a-InGaZnO4 at a low density of 5.24 g/cm³, O atom (neighbours Ga at 2.00 Å (which has 5 O), Zn at 2.03 Å (5 O), Zn at 2.08 Å (4 O), In at 2.10 Å (4 O); 2.91 Å from the defect) at an O vacancy (charge +2; the missing O was bonded to 1 In, 1 Ga and 1 Zn; nearest metals In at 2.6 Å, Zn at 2.9 Å and Zn at 3.4 Å) by r2SCAN ΔSCF (remark: not checked against measurements; a learned potential made the glass; includes a lasting rearrangement of the glass; without the cell's charged background, about 0.2 eV higher per unit of positive charge) → core-level O 1s binding-energy shift (relative to its element's mean in the defect-free film) 0.65 eV